Calculated properties

monoclinic Ag₃ZrNbS₅ in Cc, no. 9 / r2SCAN+rVV10 / cell volume per atom: 20 A^3/atom
TiGeF8 in R-3, start: r²SCAN / G₀W₀@r2SCAN / minimum direct G0W0 band gap (r2SCAN starting point): 8.12 eV / r2SCAN-based G0W0 direct–fundamental gap difference: 0.00 eV
triclinic MoPNSe₃ in P1, no. 1 / r2SCAN+rVV10 / formation energy from the elements: -0.4 eV/atom
rhombohedral Ge₃As₂Te₆ in R3̄m, no. 166 / vdW-DF3-opt2 / formation energy from the elements: -0.1 eV/atom